Within r²SCAN+rVV10//rev-vdW-DF2, the reaction TiI2* → TiI* + I* on Al-terminated Al3Ti(110) (remark: the same calculation in rev-vdW-DF2 missed its lab check; the program warned about an electronic state) is found to have an energy barrier for the surface reaction from the adsorbed initial state of 0.68 eV.
fcc Cu(100) with one adsorbed Cl atom per cell (102 Å² surface cell) was studied in r²SCAN + Boltzmann transport (remark: this method missed its lab check), where its diffuse scattering fraction 1 - p (0 for specular scattering) equals 0.182, its one surface's contribution to (ρ − ρ_0)d in a thick film equals 2.08 μΩ cm nm, its defect cross-section for diffuse scattering equals 18.0 Å² and its resistivity-thickness product increment from surface defects, per unit areal density (1 nm⁻²), referenced to the clean surface equals 2.05 μΩ cm nm.
Within HSE06 on r²SCAN+rVV10 geometries, sphalerite-structure AlN:Sc (27.1 at.% of cations) (zero external stress, random alloy modelled by one Al35Sc13N48 SQS) (remark: this method missed its lab check) is found to have a theoretical energy gap (counting any defect levels) of 4.15 eV.
Within r²SCAN+rVV10//rev-vdW-DF2, MoSi2(s) formation via Mo(CO)6(g) + 2 SiH4(g) → MoSi2(s) + 6 CO(g) + 4 H2(g) (remark: this method missed its lab check, putting depositions too far uphill) is found to have an E_elec(products) − E_elec(reactants) of 3.42 eV, a Gibbs free energy of reaction at 200 °C and 1 bar partial pressure of each gas of -1.33 eV, a Gibbs free energy of reaction at 300 °C and 1 bar partial pressure of each gas of -2.22 eV and a Gibbs free energy of reaction at 400 °C and 1 bar partial pressure of each gas of -3.12 eV.
polar o-phase (Pca21) ZrO2 containing uncompensated O vacancies at a site concentration of 3.12% (0% biaxially strained (001) film, modeled with a cell of Zr32O62) was studied in r²SCAN (remark: not checked against measurements), where its unit-cell dimension a equals 5.282 Å, its cell parameter b equals 5.074 Å and its c equals 5.079 Å.
Within r²SCAN+rVV10, polar orthorhombic (Pca21) HfO2 with Er on 6.25% of the cation sites and compensating vacancies on 1.56% of the O sites (zero stress, one Hf30Er2O63 SQS supercell, coherent switching, oxygen moving across the cation planes, Pbcm pathway) is found to have a mean anion displacement between the two polarization states, relative to the cations of 0.701 Å and a path-averaged Z* per anion of -2.03 e.
Within optB86b-vdW, parallel-stacked bilayer InSe in the AbbA BccB configuration (anion sites in capitals, lowest plane first, at a biaxial strain of +2%) (remark: not checked against measurements; sensitive to the choice of valence shells) is found to have a vertical separation between the closest atomic planes of neighboring layers of 2.970 Å.
the dissociative attachment process e + TaOF → O⁻ + TaF in the gas phase was studied in B2GP-PLYP-D3(BJ)//ωB97X-D3(BJ) (remark: not checked against measurements; spin-contaminated), where its thermodynamic threshold (T = 0 K) equals 6.64 eV.